Q: What does PBEsol on r2SCAN geometries give for a Pd-for-C substitution in NbC [Fm-3m] (remark: not checked against measurements; the ideal crystal is unstable in this method)?
A: The dissolution energy of Pd with bulk Pd and diamond as reference states is 3.09 eV.

Task: estimate the HSE result for C on O's site with added H near the interface of amorphous HfO2 on amorphous InGaZnO4 (3.1 Å into the amorphous InGaZnO4 from interface 1) (remark: one site in one model; includes a wider rearrangement of the stack; its depth differs with its charge; not checked against measurements).
Answer: energy required to remove the H atom to a free neutral atom at fixed defect charge +2 1.12 eV, energy required to remove the H atom to a free neutral atom at fixed defect charge +1 3.84 eV and energy required to remove the H atom to a free neutral atom at fixed defect charge 0 2.75 eV

Task: estimate the r2SCAN on r2SCAN+rVV10 geometries result for one H2 molecule in non-crystalline LaAlO3 (at one cell's bottleneck, in a ring of 2 Al, 2 La and 4 O atoms, centred 1.79 Å from the nearest atom of the undisturbed glass, closest contact H to O 1.81 Å) (remark: not checked against measurements; a learned potential made the glass; for the intact gas, which may also react with the glass).
Answer: ETS − E_gas for permeation (TS: highest point of the easiest path through the glass, gas: free-gas reference state) 1.29 eV and diffusion energy barrier ΔE_diff (top of the easiest pathway through the glass, with the lowest-energy site as zero) 1.24 eV

Task: estimate the HSE06 on r2SCAN geometries result for an O atom (bonded to 2 Ga and 1 Zn; 3.49 Å from the defect) at an O vacancy (charge +2; the missing O was bonded to 2 Ga and 1 Zn; nearest metals Ga at 2.1 Å, Zn at 2.6 Å, Zn at 3.0 Å, Ga at 3.3 Å and Zn at 3.4 Å) in amorphous Ga-Zn-O with Ga:Zn = 1:5 (remark: such values missed their lab check; a learned potential made the glass).
Answer: C_Q(¹⁷O) 5.56 MHz

Task: estimate the r2SCAN on r2SCAN+rVV10 geometries result for intact adsorbed trisilylamine on a-Al2O3 (7.2 OH/nm²) (adsorbate coverage of 0.90 per nm²) (remark: one small patch, and a learned potential made the glass; the surface is metastable, as it has a lower form).
Answer: adsorption-induced vacuum level shift ΔE_vac (relative to the surface without adsorbate) 0.15 eV

Task: estimate the r²SCAN result for a •In≡P2O dangling bond with an added H, near the HfO2/InP(001) interface with In termination (bottom cation-terminated (001) InP/HfO2 interface #2, site 1.0 Å into InP) (remark: one site in one model; shallow levels aren't counted; a lower structure may be missing; a form with H as a separate proton is probably lower).
Answer: equilibrium defect charge state across the full band gap of InP 0.00 e

Q: What does B2GP-PLYP-D3(BJ)//ωB97X-D3(BJ) give for the gas-phase dissociation MgCp(OSiMe3) → MgCp + OSiMe3 (remark: not checked against measurements)?
A: The bond dissociation energy at 0 K is 5.08 eV.

Q: What does harmonic transition-state theory on optB88-vdW//rev-vdW-DF2 give for the reaction H2* → 2 H* on Ru/Si-terminated CsCl-type RuSi(110) precovered with 8.2 Cl per nm² (0.97 nm² cell) (remark: the same calculation in rev-vdW-DF2 missed its lab check on clean surfaces' barriers; the surface itself rearranges; the layer rearranges into a lower form than its reference; the layer has a lower arrangement that the search missed; the search may have missed a lower arrangement of the layer)?
A: The log10 of the reverse rate coefficient in s⁻¹ per surface site at 300 °C, for unit coverages of the reacting species is 10.5.